Calculated properties

With r2SCAN, we obtain for SiO₂ (P4₁2₁2, no. 92) (α-cristobalite structure, in shear on (010) along [100], other stresses relaxed) (remark: past the first instability in r2SCAN) a length of the most stretched Si–O bond at 56% shear strain of 1.655 Å.

Calculations on the reaction PH3(g) + Cl* → PH2* + HCl(g) (exchange with a surface group; the molecule's H atom bonds to the surface group's Cl atom, and the rest of the molecule stays on the surface) at a surface Ga atom on otherwise clean GaP(001)-2×4 with mixed dimers (a neighbouring P bears H, 2.36 nm² cell) with RPBE//r²SCAN+rVV10 (remark: not checked against measurements) yield an adsorption energy prior to reaction (negative values indicate binding) of -0.21 eV, an overall reaction energy ΔE (isolated reactants → isolated products) of 0.81 eV, an E(adsorbed products before desorption) − E(separated reactants) of 0.72 eV and a gaseous product desorption energy of 0.09 eV.

With r2SCAN, we obtain for Sn on Ga's site at the As core of the 90° Shockley partial in GaAs (F4̄3m, no. 216) (Burgers vector 1/6⟨112⟩, line along ⟨110⟩, glide plane (111), core structure: glide set, with the double-period reconstruction, one defect per 16.0 Å of line) a nearest-neighbor distance of Sn in bulk, q = +1 of 2.60 Å and a Lowdin charge of Sn, bulk defect in charge state +1 of 0.50 e.

With PBE0-D3(BJ)/SMD//B3LYP-D4 with 12 explicit outer waters, we obtain for the aqueous-phase conversion of [Ga(H₂O)₆]³⁺ to [Ga(C₁₀H₈N₂)(H₂O)₄]³⁺ by uptake of neutral C₁₀H₈N₂ and loss of 2 H₂O (ligand, in any protonation state: 2,2′-bipyridine) (remark: the same calculation in ωB97M-V/SMD missed its lab check; the method's mean absolute error on like measurements is 3.3 log units) a log K for binding at 25 °C of 10.5.

Calculations on the vacancy-Be pair (V_Ga–Be_Ga) in wurtzite GaN (charge -2, spin 1, about C1 symmetry) with HSE06 yield a net unpaired spin on all beryllium atoms combined of -0.01 electrons, a net unpaired spin on all gallium atoms combined of -0.02 electrons and a net unpaired spin on all nitrogen atoms combined of 2.02 electrons.

With LAK + Landauer transport, we obtain for the Σ9 (221) symmetric tilt grain boundary about the [11̄0] axis in CsCl-type NiAl with Ru in place of Al (4.06 solute atoms per nm²) (remark: the same calculation in r2SCAN missed its lab check on pure metals' clean boundaries; a lower structure may exist; may not be converged) a Δγ_GB (specific resistance change from the clean GB) of 0.38 fΩ m², a RA product of 1.56 fΩ m², a mean electron reflection probability of 62.3 % and a Landauer conductance per unit area of 0.3988 ×10¹⁵ S/m².

With RPBE on r²SCAN+rVV10 geometries, we obtain for a shorted capacitor of polar (Pca21) Hf0.5Zr0.5O2 (001) on Ti-ended TiN(111) and under Au(111) (8 cation planes thick, ordered alloy, rock-salt TiN and fcc Au strained to fit the film, abrupt single-domain model, polarization counted from cubic fluorite) (remark: not checked against measurements; an electrode reconstructed) a difference in average electron barrier height of the two interfaces (polarization up minus down) of 0.93 eV and an energy of the up-polarized state relative to the down-polarized state of -1.01 J m-2.

Calculations on heavily phosphorus-doped GaN (P63mc, 6.25% of the nitrogen replaced, 2.7×10²¹ dopant atoms/cm³) (periodic array of neutral dopants, at the undoped r2SCAN lattice, no spin-orbit coupling) with r2SCAN (remark: not checked against measurements) yield a M_rms·V_cell for dopant scattering of electrons (q = 0.61 Å⁻¹, states 1.21 eV from E_c) of 35 eV Å³.